First-principles data

R3m KBrO3(11-20) on R-3 SbI3(0001) / r²SCAN+rVV10 / work of interfacial separation 0.177 J/m^2 / shortest nearest-neighbour distance across the interface 3.08 Å / interface dipole -0.00436 eV
tetragonal HgI2 (001)/monoclinic Al2O3 (100) junction / r²SCAN+rVV10 / work of interfacial separation 0.203 J/m^2 / shortest nearest-neighbour distance across the interface 3.31 Å / interface dipole -0.0310 eV
hexagonal LaZn5 (10-10)/trigonal MgBr2 (0001) junction / r²SCAN+rVV10 (remark: this method failed a lab check: work of separation) / work of interfacial separation 0.256 J/m^2
fcc Cu (110)/tetragonal FeNi (100) junction, fit 3 / r²SCAN+rVV10 / work of interfacial separation 4.86 J/m^2 / shortest nearest-neighbour distance across the interface 2.50 Å / Φ(Cu) − Φ(FeNi) 0.0732 eV
TiO2 (110) [P4_2/mnm]/β-TeO3 (12-32) junction / r²SCAN+rVV10 / work of interfacial separation 0.460 J/m^2 / shortest nearest-neighbour distance across the interface 1.86 Å / interface dipole -1.75 eV
Fm-3m NaF(100) on Fd-3m ZnAl2S4(100) / r²SCAN+rVV10 / work of interfacial separation 0.337 J/m^2 / shortest nearest-neighbour distance across the interface 1.83 Å / interface dipole -2.21 eV
hexagonal WN (10-12)/hexagonal Zr5Al3C (10-10) junction / r²SCAN+rVV10 / work of interfacial separation 4.02 J/m^2 / shortest nearest-neighbour distance across the interface 2.53 Å / Φ(WN) − Φ(Zr5Al3C) -0.189 eV
rhombohedral SrSn2As2 (0001)/ReO3-type ScF3 (110) junction / r²SCAN+rVV10 (remark: this method failed a lab check: work of separation) / work of interfacial separation 0.238 J/m^2
cubic PbS (100)/cubic RbH (100) junction, fit 2 / r²SCAN+rVV10 / work of interfacial separation 0.330 J/m^2 / shortest nearest-neighbour distance across the interface 2.16 Å / interface dipole 1.24 eV
full-Heusler Co2FeAl (111)/hexagonal BN (0001) junction / r²SCAN+rVV10 (remark: this method failed a lab check: work of separation) / work of interfacial separation 0.581 J/m^2
P42/mnm RuO2(100) on Fm-3m Pd(110), fit 2 / r²SCAN+rVV10 / work of interfacial separation 2.02 J/m^2 / shortest nearest-neighbour distance across the interface 2.00 Å / Φ(RuO2) − Φ(Pd) 0.915 eV
hexagonal Sm (0001)/cubic CaO (100) junction / r²SCAN+rVV10 (remark: this method failed a lab check: work of separation) / work of interfacial separation 1.06 J/m^2